First-principles data

crystal	symmetry	functional	enthalpy of formation [eV per atom]	experimental value
rhombohedral magnesium aluminum oxide (MgAl2O4)	R3m	r2SCAN	-3.21	MgAl2O4 (cubic, Fd-3m): formation enthalpy -2312.9 kJ/mol (298 K)
orthorhombic BiSeCl	Pnma	HSE06+D3	-0.76	-
AgSn2Se3	C2/m	r2SCAN+rVV10	-0.37	-
orthorhombic Ti4GeN2	Cmcm	PBEsol	-1.43	-
tetragonal CeCd(PO4)2	I-4m2	r2SCAN+rVV10	-2.69	-
Sb2Se2S	Pnma	r2SCAN+rVV10	-0.29	-
triclinic Bi3W2SbO12	P1	r2SCAN+rVV10	-1.89	-
tetragonal intermetallic Ti3PdAl4	P4/mmm	r2SCAN	-0.56	-